Simulation summary

r²SCAN+rVV10 run on Sc2CuAgSe4 (scandium copper silver selenide) (Cm, #8) (remark: doubtful: it includes the strain energy of another functional's geometry) finished: energy of mixing ΔE_mix (reference states: ScCuSe2 and ScAgSe2, both in space group C2/m) = 28.06 meV atom⁻¹